[derived from the RPA on the volume (on r2SCAN's orbitals)] SrMg2O3 (Immm): theoretical density from the RPA equilibrium volume = 4.19 g/cc
[derived from the RPA on the volume (on r2SCAN's orbitals)] Li2MgCdHfO5 (Cm): theoretical density from the RPA equilibrium volume = 6.51 g/cc
[derived from the RPA on the volume (on r2SCAN's orbitals)] Mg2(BO3)(OH) (Pnma): theoretical density from the RPA equilibrium volume = 2.92 g/cc